Calculated properties

Task: estimate the PBEsol result for ZrRuBi (No. 189) (pressure: 4 GPa).
Answer: cell volume per atom 19 A^3/atom

Q: What does MACE-MPA-0+D3(BJ) (machine-learned potential) give for ScIn3N4 (Pm-3m) (-4.5% biaxial strain in the (001) plane)?
A: The frequency of the lowest Γ-point optical mode (negative values denote imaginary frequencies) is -157.2 cm⁻¹.

Q: What does PBEsol give for scandium orthoaluminate (No. 8)?
A: The heat of formation is -3.2 eV atom⁻¹.

Q: What does LDA give for Fe3MnPt3Ni (P2/m)?
A: The electronic density of states near the Fermi level (within about 0.2 eV) is 0.834 states/eV per atom, the electron spin polarization in an energy window around E$_F$ is -22.67 % and the maximum local spin moment is 3.064 μB.